Simulation summary

Calculations on BaMgAsH [P3m1] with derived from G0W0 with the Wannier-Mott model (from r2SCAN) yield a calculated absolute deviation of the optical gap from 3.1 eV of 0.24 eV.

With r2SCAN, we obtain for LuTiO3 [R32] a ρ_calc of 7.41 g/cm3, an energy above the convex hull of competing phases of 112 meV/atom and a crystal binding energy relative to isolated atoms of 6.92 eV atom⁻¹.